Calculated properties

crystal; space group; system; functional; remark; result; experiment
Rb2LiInBr2Cl4; P-1; -; r2SCAN; -; "ρ 3.388 g/cm3; mean NN distance 2.723 Å; a 6.406 Å; lattice parameter b 7.255 Å; lattice parameter c 7.284 Å; average distance from the Rb site to its 6 nearest neighbors 3.545 Å"; -
RbCa2TaO5 (rubidium calcium tantalum oxide); Immm, orthorhombic; -; r2SCAN; -; "ρ 5.384 g/cm3; mean NN distance 2.169 Å; a 3.985 Å; lattice parameter b 6.056 Å; lattice parameter c 10.90 Å; average distance from the Ca site to its 7 nearest neighbors 2.476 Å"; -
W2InSi3; P4mm; -; r2SCAN; doubtful: two programs disagree under PBEsol; ρ 10.40 g/cm3; -
Ni-Pd-In compound NiPd3In4; Im-3m, cubic; -; r2SCAN; -; "ρ 10.22 g/cm3; mean NN distance 2.806 Å; a 6.480 Å; average distance d_avg from Pd to the 8 nearest atoms 2.806 Å; average distance d_avg from Ni to the 8 nearest atoms 2.806 Å"; -
LaCaAsS; R3m, rhombohedral; -; r2SCAN; -; "ρ 4.410 g/cm3; mean NN distance 2.984 Å; a 4.267 Å; lattice parameter c 20.48 Å; average distance from the S site to its 6 nearest neighbors 3.009 Å"; -
TiP-type MoC; -; -; r2SCAN; -; "ρ 8.605 g/cm3; mean NN distance 2.193 Å; a 2.913 Å; lattice parameter c 11.34 Å; average distance from the C site to its 6 nearest neighbors 2.200 Å"; "a = 2.932, c = 10.97 Å (γ′, hexagonal, x-ray diffraction); MoC (phase not stated): density 8.5 g/cm³ (pycnometry)"
AlGa2B2Sb5; Cm, monoclinic; -; r2SCAN; -; "ρ 5.451 g/cm3; mean NN distance 2.422 Å; a 21.47 Å; lattice parameter b 4.071 Å; lattice parameter c 5.763 Å; conventional unit-cell parameter β 105.5 °"; -
Ga2PN; P-4m2, tetragonal; -; r2SCAN; -; "ρ 4.957 g/cm3; mean NN distance 2.103 Å; a 3.530 Å; lattice parameter c 4.959 Å; average distance from the N site to its 4 nearest neighbors 2.043 Å"; -
LaPtGe (lanthanum platinum germanide); Fdd2, orthorhombic; -; r2SCAN; -; "ρ 9.761 g/cm3; mean NN distance 2.748 Å; average distance d_avg from Pt to the 3 nearest atoms 2.492 Å"; -
IrCo3GeSi3; R3, rhombohedral; -; r2SCAN; -; "ρ 9.386 g/cm3; mean NN distance 2.340 Å; a 6.379 Å; lattice parameter c 7.922 Å; average distance from the Ir site to its 13 nearest neighbors 2.619 Å"; -
Cu-Al compound CuAl; Pm-3m, cubic; +2.4% (001) biaxial strain; r2SCAN; -; "ρ 5.817 g/cm3; mean NN distance 2.563 Å; shortest Cu–X distance (X in the first shell) 2.563 Å; first-shell Cu bond distance (max.) 2.563 Å; relative change in the (001) interplanar spacing -4.666 %"; unstrained CuAl (η, C2/m): density 5.31 g/cm³
TiTaVRh; F-43m; -; r2SCAN; -; "ρ 10.53 g/cm3; mean NN distance 2.696 Å; a 6.227 Å; average distance from the V site to its 8 nearest neighbors 2.696 Å"; -
In6N2PAs3; P3m1, trigonal; -; r2SCAN; -; "ρ 5.756 g/cm3; mean NN distance 2.402 Å; a 4.029 Å; lattice parameter c 19.96 Å; average distance from the In site to the atoms in its nearest-neighbour shell 2.487 Å"; -
Nb6Ga2C; P4/mmm; -; r2SCAN; -; "ρ 8.085 g/cm3; mean NN distance 2.442 Å; a 4.402 Å; lattice parameter c 7.514 Å; average distance from the Nb site to the atoms in its nearest-neighbour shell 2.766 Å"; -
InB3N4; P-4m2; -; r2SCAN; -; "ρ 5.429 g/cm3; mean NN distance 1.665 Å; a 2.726 Å; lattice parameter c 8.364 Å; average distance from the In site to its 4 nearest neighbors 2.097 Å"; -
Ga5N3O3; Pmm2, orthorhombic; -; r2SCAN; -; "ρ 5.373 g/cm3; mean NN distance 1.866 Å; a 3.161 Å; lattice parameter b 9.536 Å; lattice parameter c 4.497 Å; average distance d_avg from Ga to the 4 nearest atoms 1.911 Å"; -
ordered Sn0.5Si0.5C2; P1, triclinic; -; r2SCAN; doubtful: the cells may differ in a second way, such as a distortion that only some of them made, so their differences needn't come from the stated change; "ρ 4.790 g/cm3; mean NN distance 1.647 Å; average distance d_avg from C to the 4 nearest atoms 1.868 Å"; -
Ce6Ga2ON; Fm-3m; -; PBEsol; -; "ρ 7.826 g/cm3; mean NN distance 2.565 Å; a 9.500 Å; average distance d_avg from N to the 6 nearest atoms 2.364 Å; average distance d_avg from O to the 6 nearest atoms 2.386 Å"; -
WNi2; Immm; -; r2SCAN; -; "ρ 13.77 g/cm3; mean NN distance 2.531 Å; a 2.632 Å; lattice parameter b 3.606 Å; lattice parameter c 7.653 Å; average distance from the W site to its 12 nearest neighbors 2.581 Å"; -
Sc3In2P3N2; C2/m, monoclinic; -; r2SCAN; -; "ρ 4.698 g/cm3; mean NN distance 2.373 Å; a 12.03 Å; lattice parameter b 3.414 Å; lattice parameter c 9.227 Å; conventional unit-cell parameter β 115.1 °"; -
Au-Cu compound AuCu4; I4/m, tetragonal; -; r2SCAN; -; "ρ 11.76 g/cm3; mean NN distance 2.548 Å; a 5.872 Å; lattice parameter c 3.696 Å; average distance from the Au site to its 12 nearest neighbors 2.639 Å"; -
InGaMo2O8; P-3m1; -; r2SCAN; -; "ρ 4.189 g/cm3; mean NN distance 1.868 Å; a 5.657 Å; lattice parameter c 7.214 Å; average distance from the Ga site to its 6 nearest neighbors 1.954 Å"; -
B2 FeCo; -; +2.4% (110) biaxial strain; r2SCAN; -; "ρ 8.065 g/cm3; mean NN distance 2.455 Å; shortest Co–X distance (X in the first shell) 2.455 Å; first-shell Co bond distance (max.) 2.517 Å; relative change in the (110) interplanar spacing -1.393 %"; unstrained FeCo (wairauite, Pm-3m): density 8.2 g/cm³
InBP2; Pmc21, orthorhombic; -; r2SCAN; -; "ρ 4.393 g/cm3; mean NN distance 2.136 Å; a 3.562 Å; lattice parameter b 6.564 Å; lattice parameter c 6.066 Å; average distance from the In site to its 4 nearest neighbors 2.512 Å"; -